{"formula": "AlB₃N₄", "sg": "No. 44", "case": "at 4.5 GPa", "xc": "DFT (r2SCAN)", "computed direct band gap [eV]": 3.705}
{"formula": "CaYGaO₄", "sg": "No. 107", "xc": "PBE0@PBE", "computed direct band gap [eV]": 6.572}
{"formula": "La₂ScAlO₆", "sg": "No. 123", "xc": "DFT (r2SCAN)", "computed direct band gap [eV]": 3.532}
{"formula": "GeC7", "sg": "P-43m", "case": "+1% biaxial strain in the (001) plane, other dimensions held", "xc": "DFT (r2SCAN)", "computed direct band gap [eV]": 2.569}
{"formula": "In₂PCl", "sg": "No. 187", "case": "at 1 GPa", "xc": "HSE06@PBE", "computed direct band gap [eV]": 0.845}
{"formula": "BaSrHf₂O₆", "sg": "No. 123", "case": "+2% biaxial strain in the (001) plane", "xc": "HSE06@PBE", "computed direct band gap [eV]": 5.532}
{"formula": "Sr₂HfZrO₆", "sg": "No. 25", "case": "at 9 GPa", "xc": "DFT (PBEsol)", "computed direct band gap [eV]": 3.762}
{"formula": "La₂OSe₂", "sg": "No. 14", "case": "+1.6% biaxial strain in the (001) plane, other dimensions held", "xc": "DFT (PBEsol)", "computed direct band gap [eV]": 2.053}
{"formula": "GeSiO₄", "sg": "No. 12", "case": "on the lattice of HfSiO4", "xc": "DFT (r2SCAN)", "computed direct band gap [eV]": 1.087}
{"formula": "SnGeSe₄", "case": "2D sheet, -2.4% biaxial strain in its plane", "xc": "DFT (PBEsol)", "remark": "doubtful: the gap is so narrow that the bands may be crossed or inverted", "computed direct band gap [eV]": 0.225}
{"formula": "sodium molybdate", "sg": "No. 227", "xc": "HSE06@PBE", "computed direct band gap [eV]": 6.332, "expt.": "optical gap = 4.57 eV (absorption edge from [F(R)hv]^2 plot, UV-Vis diffuse reflectance)"}
{"formula": "TaNbO₅", "sg": "No. 10", "xc": "HSE06@PBE", "computed direct band gap [eV]": 3.819}
{"formula": "GeSi2N4", "sg": "Cc", "case": "-2% biaxial strain in the (001) plane", "xc": "HSE06@PBE", "computed direct band gap [eV]": 5.084}
{"formula": "tin monoxide", "sg": "No. 31", "case": "-1% biaxial strain in the (010) plane", "xc": "r2SCAN+rVV10", "computed direct band gap [eV]": 2.275, "expt.": "unstrained SnO (P4/nmm): smallest direct gap = 2.27 eV"}
{"formula": "HZO", "sg": "No. 11", "case": "+3.38% shear strain between [001] and [010]", "xc": "DFT (PBE)", "computed direct band gap [eV]": 4.255}
{"formula": "KGeI3", "sg": "Pm-3m", "xc": "DFT (PBEsol)", "computed direct band gap [eV]": 0.211}